At the DFT-r2SCAN level, the hcp Co(0001) surface (outermost layer Co, subsurface Co) shows a mean of the two principal surface stresses (tension positive) of 1.9 N/m.

According to DFT-r2SCAN, the Ag2FeSnS4(001) surface [I-42m, no. 121] (outermost layer a half-occupied layer of Ag, subsurface 2 S, pattern: 1 of 2 that end so) has a mean of the two principal surface stresses (tension positive) of -0.3 N/m.

According to DFT-r2SCAN, the ScCo2(100) surface [Fd-3m, no. 227] (outermost layer a half-occupied layer of Co, subsurface Sc) has a mean of the two principal surface stresses (tension positive) of 2.7 N/m.

At the r2SCAN+U level, the (010) surface of Ag2ZnFeF7 [Imma] (ending in half a plane of F over half a plane of AgZn, half a plane of F and 2 F) shows a mean of the two principal surface stresses (tension positive) of 0.4 N/m.